Simulation summary

| Formula | Symmetry | Functional | Result |
|---|---|---|---|
| rhombohedral TaHSeS | R3m, #160 | r2SCAN+rVV10 | mean Bader atomic volume of tantalum 11.3 Å3; mean Bader atomic volume of hydrogen 4.2 Å3; mean Bader atomic volume of selenium 25.2 Å3; mean Bader atomic volume of sulfur 23.6 Å3 |
| tetragonal Cs2PdBr2F4 | I4/mmm, #139 | r2SCAN+rVV10 | mean Bader atomic volume of cesium 34.2 Å3; mean Bader atomic volume of palladium 11.6 Å3; mean Bader atomic volume of bromine 31.8 Å3; mean Bader atomic volume of fluorine 15.2 Å3 |
| Cs2Sc2ZrTe6 | C2/m | r2SCAN+rVV10 | mean Bader atomic volume of cesium 39.4 Å3; mean Bader atomic volume of scandium 11.9 Å3; mean Bader atomic volume of zirconium 15.2 Å3; mean Bader atomic volume of tellurium 45.9 Å3 |
| tetragonal AgZn2AlS4 | I-42m, #121 | DFT (r2SCAN) | mean Bader atomic volume of silver 21.4 Å3; mean Bader atomic volume of zinc 13.2 Å3; mean Bader atomic volume of aluminum 5.2 Å3; mean Bader atomic volume of sulfur 27.5 Å3 |